compound & system & method & remark & result \\
\hline
corundum (Al$_{2}$O$_{3}$) & $\mathrm{F_{O}}$–$\mathrm{La_{Al}}$, charge 0, spin 1/2, about C1 symmetry, nucleus: Al with 5 O at 1.81 to 2.03 Å, with the most spin & PBEsol on HSE06 geometries & this charge is never the stable one & quadrupole coupling eQVzz/h of ²⁷Al -9.41 MHz; net spin on the atom (in its Voronoi cell) 0.298 electrons \\
w-AlN & $\mathrm{Mg_{Al}}$–$\mathrm{Ti_{Al}}$, charge -1, spin 1/2, about Cs symmetry, nucleus: Al with 4 N at 1.84 to 1.90 Å, 3.12 Å from the atom with the most spin, mean of 2 alike & HSE06 & - & quadrupole coupling eQVzz/h of ²⁷Al 3.10 MHz; field-gradient asymmetry η 0.84; net spin on the atom (in its Voronoi cell) 0.002 electrons; net s spin on the atom (in its PAW sphere) 0.001 electrons; net p spin on the atom (in its PAW sphere) 0.001 electrons \\